crystal & symmetry & case & method & remark & computed lowest direct band-gap energy E$_{dir}$ [eV] \\
\hline
Ca$_2$Ti$_3$O$_8$(110) & No. 12 & 15.7 Å slab & HSE06 & - & 4.502 \\
Ag$_3$PTe$_4$ & No. 31 & - & GAM & - & 0.193 \\
ordered In$_{0.2}$Al$_{0.8}$P(100) & No. 82 & 8.8 Å slab & HSE06 & - & 1.131 \\
BaPd$_2$Ge(11$\bar{2}$0) & No. 194 & 4.4 Å slab & HSE06 & doubtful & 0.373 \\
InAl$_2$AsSb$_2$ & No. 44 & - & HSE06 & - & 1.470 \\
TiSiC2 & P3m1 & (11-20) surface, 6.5 Å film & HSE06 & - & 1.616 \\
MgY$_2$F$_8$(001) & No. 12 & 8.6 Å slab & HSE06 & - & 8.507 \\
Be2Zn3Se5 & R3m & - & LDA & - & 1.654 \\